DFT results

Task: estimate the r²SCAN+rVV10 result for the (01-11) surface plane of δ-Sb2Te (terminated by a half-occupied layer of Te over Sb).
Answer: tensile surface stress averaged over directions 0.8 N/m

Q: What does r2SCAN meta-GGA give for the (110) surface of rock-salt CaS (Fm-3m) (ending in half a plane of CaS over CaS)?
A: The tensile surface stress averaged over directions is 0.5 N/m.

Q: What does r²SCAN+rVV10 give for the (001) surface plane of Bi3SeS3 (No. 11) (terminated by Bi over 2 S)?
A: The tensile surface stress averaged over directions is 0.3 N/m.

Task: estimate the r2SCAN meta-GGA result for the (0001) surface plane of GdTi6Sn4 (No. 166) (terminated by Sn over 3 Ti).
Answer: tensile surface stress averaged over directions 2.2 N/m

Task: estimate the r2SCAN meta-GGA result for the (010) surface of Cu2HgSiSe3S (Cm) (ending in Cu over Se).
Answer: tensile surface stress averaged over directions 0.1 N/m

Q: What does r²SCAN+rVV10 give for the (10-14) surface of RbLuS2 (R-3m) (ending in S over RbLu)?
A: The tensile surface stress averaged over directions is 0.6 N/m.

Q: What does r2SCAN meta-GGA give for the (100) surface of Cu2GaAl3 (P-4m2) (ending in half a plane of CuGaAl over CuAl2)?
A: The tensile surface stress averaged over directions is 0.3 N/m.

Task: estimate the r²SCAN+rVV10 result for the (112) surface plane of barium ditelluride (BaTe2) (No. 140) (terminated by Te over Ba2Te2).
Answer: tensile surface stress averaged over directions 0.4 N/m

Task: estimate the r2SCAN meta-GGA result for the (111) surface of AgRhF6 (P-1) (ending in 0.5 F (out of AgRhF2) over half a plane of F, half a plane of AgRhF2, half a plane of F, 2 F, AgRhF1.5 (out of AgRhF2) and 2 F).
Answer: tensile surface stress averaged over directions 0.3 N/m

Q: What does r2SCAN meta-GGA give for the (201) surface plane of CuMg2O3 (No. 12) (terminated by O over CuMg2O)?
A: The tensile surface stress averaged over directions is 2.9 N/m.

Task: estimate the r2SCAN meta-GGA result for the (001) surface of HfGe2 (Cmcm) (ending in half a plane of HfGe2 over HfGe2).
Answer: tensile surface stress averaged over directions 2.1 N/m

Task: estimate the r2SCAN meta-GGA result for the (111) surface of Al (Im-3m) (ending in Al over Al).
Answer: tensile surface stress averaged over directions 0.2 N/m

Q: What does r2SCAN meta-GGA give for the (001) surface plane of BaMg2Pt (No. 63) (terminated by Mg over BaPt)?
A: The tensile surface stress averaged over directions is 0.8 N/m.

Task: estimate the r2SCAN meta-GGA result for the (101) surface plane of Mn3As2 (No. 12) (terminated by As over As and 2 Mn).
Answer: tensile surface stress averaged over directions 1.5 N/m

Q: What does r²SCAN+rVV10 give for the (201) surface plane of Y3Se4 (No. 12) (terminated by Se over Y)?
A: The tensile surface stress averaged over directions is 0.9 N/m.

Q: What does r2SCAN meta-GGA give for the (021) surface plane of BaLaSi2 (No. 63) (terminated by La over Si)?
A: The tensile surface stress averaged over directions is 1.2 N/m.

Q: What does r2SCAN meta-GGA give for the (100) surface of Hf3SiN (Cmcm) (ending in Hf3SiN over Hf3SiN)?
A: The tensile surface stress averaged over directions is 1.8 N/m.

Task: estimate the r²SCAN+rVV10 result for the (11-1) surface of InAs2Se6 (C2/c) (ending in Se over Se and AsSe2).
Answer: tensile surface stress averaged over directions 0.1 N/m

Task: estimate the r²SCAN+rVV10 result for the (100) surface of galena (PbS) (Fm-3m) (ending in PbS over PbS).
Answer: tensile surface stress averaged over directions 0.3 N/m

Task: estimate the r2SCAN meta-GGA result for the (100) surface plane of LuCu5 (No. 216) (terminated by a half-occupied layer of Cu over 2 Cu).
Answer: tensile surface stress averaged over directions 0.6 N/m

Q: What does r2SCAN meta-GGA give for the (101) surface plane of ZnIn4Ga (No. 97) (terminated by a half-occupied layer of Ga over In)?
A: The tensile surface stress averaged over directions is 0.3 N/m.

Q: What does r2SCAN meta-GGA give for the (10-14) surface plane of CsMgH3 (No. 166) (terminated by a half-occupied layer of Mg2H2 over 2 H)?
A: The tensile surface stress averaged over directions is -0.1 N/m.

Q: What does r2SCAN meta-GGA give for the (041) surface plane of Tm2ReB6 (No. 55) (terminated by B over 2 B)?
A: The tensile surface stress averaged over directions is 2.6 N/m.

Q: What does r2SCAN meta-GGA give for the (100) surface plane of half-Heusler NiZnSb (terminated by a half-occupied layer of Ni over ZnSb)?
A: The tensile surface stress averaged over directions is 0.5 N/m.

Q: What does r2SCAN meta-GGA give for the (001) surface plane of KCu4S3 (No. 123) (terminated by a half-occupied layer of K over S)?
A: The tensile surface stress averaged over directions is -0.1 N/m.

Task: estimate the r²SCAN+rVV10 result for the (0001) surface plane of TlErS2 (No. 166) (terminated by a half-occupied layer of Tl over S) (remark: 4f levels left out).
Answer: tensile surface stress averaged over directions 0.3 N/m

Task: estimate the r2SCAN meta-GGA result for the (10-11) surface plane of Er5Ge3C (No. 193) (terminated by a half-occupied layer of C over Er).
Answer: tensile surface stress averaged over directions 0.4 N/m

Q: What does r2SCAN meta-GGA give for the (100) surface plane of UPS (No. 129) (terminated by a half-occupied layer of UPS over UPS)?
A: The tensile surface stress averaged over directions is 1.1 N/m.

Task: estimate the r2SCAN meta-GGA result for the (110) surface plane of YAg2CuF8 (No. 2) (terminated by F over F and 2 F).
Answer: tensile surface stress averaged over directions 0.7 N/m

Task: estimate the r2SCAN meta-GGA result for the (0001) surface plane of Mg9Si5 (No. 176) (terminated by Mg3Si over Si).
Answer: tensile surface stress averaged over directions -0.7 N/m

Task: estimate the r2SCAN meta-GGA result for the (111) surface plane of tantalum dihydride (TaH2) (No. 225) (terminated by H over Ta).
Answer: tensile surface stress averaged over directions 4.1 N/m

Q: What does r2SCAN meta-GGA give for the (001) surface plane of TiW (No. 59) (terminated by 2 Ti over TiW)?
A: The tensile surface stress averaged over directions is 1.7 N/m.